compound, case, method, remark, result
(111) slab in vacuum with 4 cation layers cleaved from bulk cubic HfO2 (space group P-43m), "bare surfaces, constrained to its original symmetry", one-shot HSE06 on r²SCAN+rVV10 orbitals and geometries, not checked against measurements; keeps its phase only while its symmetry is held; the k-mesh can miss a band edge, bulk-based electron affinity of the surface with the higher vacuum level 2.33 eV; electron affinity measured from the bulk EC to the lower of the two surface vacuum levels 2.29 eV
"freestanding (001) film of orthorhombic TiO2 (brookite, space group Pbca) with a thickness of 6 cation layers", "clean slab, indexed to a 9.2 × 5.4 × 5.1 Å bulk cell", one-shot HSE06 on r²SCAN+rVV10 orbitals and geometries, not checked against measurements; one-shot gaps come out too wide in this compound; the k-mesh can miss a band edge, "χ (bulk CBM, two-surface average) 3.92 eV"
"freestanding Hf0.5Zr0.5O2 membrane with (210) faces and 7 cation layers, derived from the antipolar orthorhombic Pbca polymorph", "10.0 x 5.2 x 5.1 Å reference cell for hkl, interleaved Hf and Zr planes, uncovered surfaces", one-shot HSE06 on r²SCAN+rVV10 orbitals and geometries, not checked against measurements; the k-mesh can miss a band edge, bulk-based electron affinity of the surface with the higher vacuum level 1.48 eV; electron affinity measured from the bulk EC to the lower of the two surface vacuum levels 1.24 eV
vacuum-separated ZrO2 (100) slab containing 7 cation planes and constructed from the tetragonal structure (space group P42/nmc), "clean slab, indexed to a 3.6 × 3.6 × 5.2 Å bulk cell", one-shot HSE06 on r²SCAN+rVV10 orbitals and geometries, not checked against measurements; the k-mesh can miss a band edge, "χ (bulk CBM, two-surface average) 1.06 eV"